DFT results

Y<sub>2</sub>InGaO<sub>6</sub> (yttrium indium gallium oxide) (space group R3), +3% shear deformation between [1-100] and [0001] by PET-MAD-S 1.6 (machine-learned potential) -> E(ε) − E(0) 2.444 meV per atom, shear stress τ 2.010 GPa